Computed values

SCAN run on MgAu5 [P-62m] (remark: doubtful: it includes the strain energy of another functional's geometry) finished: formation energy from the elements = -0.31 eV per atom
WC run on Mg2Cd2TeSe3 [Pm] (remark: doubtful: it includes the strain energy of another functional's geometry) finished: formation energy from the elements = -0.79 eV per atom
GGA-PBEsol run on Pb3Hg2S2Te3 [Cm, no. 8] finished: formation energy from the elements = -0.25 eV per atom
r²SCAN run on IrCo3Ni3 [R3m, no. 160] finished: formation energy from the elements = 0.06 eV per atom
MACE-MPA-0 (machine-learned potential) run on Pb2TiSiO6 [P4/mmm, no. 123] finished: formation energy from the elements = -2.19 eV per atom
HSE run on NbCoNi [Cmcm, no. 63] finished: formation energy from the elements = 0.06 eV per atom
WC run on Cs2SnF4I2 [I4/mmm, no. 139] (remark: doubtful: it includes the strain energy of another functional's geometry) finished: formation energy from the elements = -2.16 eV per atom
HSE run on Nb5Co [Cmmm, no. 65] finished: formation energy from the elements = 0.11 eV per atom
RPA@r2SCAN run on RuNi2Si4 [R-3m, no. 166] finished: formation energy from the elements = -0.24 eV per atom
PET-OMAD-S (machine-learned potential) run on CaLaAuGa [F-43m, no. 216] finished: formation energy from the elements = -0.70 eV per atom
HSE run on Ru4Pd5 [I4/mmm, no. 139] finished: formation energy from the elements = 0.16 eV per atom
HSE run on Cs2CdSbH [P2_1/m, no. 11] (remark: doubtful: it includes the strain energy of another functional's geometry) finished: formation energy from the elements = -0.37 eV per atom
HSE run on ordered HfSTe0.5Se0.5 [Imm2, no. 44] (remark: doubtful: it includes the strain energy of another functional's geometry) finished: formation energy from the elements = -1.47 eV per atom
r2SCAN+rVV10+SOC run on BaSrSbBr [R3m, no. 160] finished: formation energy from the elements = -1.82 eV per atom
HSE06+D3(BJ) run on PdGeS4 [P2/m] (remark: doubtful: it includes the strain energy of another functional's geometry) finished: formation energy from the elements = -0.37 eV per atom
rVV10 run on ZrMoSe2Te2 [P2/m, no. 10] finished: formation energy from the elements = -0.60 eV per atom
BLYP run on CdNiOS [P4/nmm] finished: formation energy from the elements = -0.53 eV per atom
LDA run on Sn2As2Te5 [P-3m1, no. 164] (remark: doubtful: it includes the strain energy of another functional's geometry) finished: formation energy from the elements = -0.10 eV per atom
r²SCAN run on MgMnCuPt [F-43m, no. 216] (remark: not the ground state) finished: formation energy from the elements = -0.46 eV per atom
GGA-PBEsol run on Fr2TeCl6 [Fm-3m, no. 225] finished: formation energy from the elements = -1.35 eV per atom
AM05 run on MgAl2P2 [P6_3/mmc, no. 194] finished: formation energy from the elements = -0.40 eV per atom
N12 run on Ni5CuGa4 [P4/mmm, no. 123] finished: formation energy from the elements = -0.46 eV per atom
AM05 run on Ti2InSi [P4/mmm, no. 123] (remark: doubtful: it includes the strain energy of another functional's geometry) finished: formation energy from the elements = -0.45 eV per atom
r²SCAN run on La2Ni4CuSi3 [P-4m2, no. 115] finished: formation energy from the elements = -0.65 eV per atom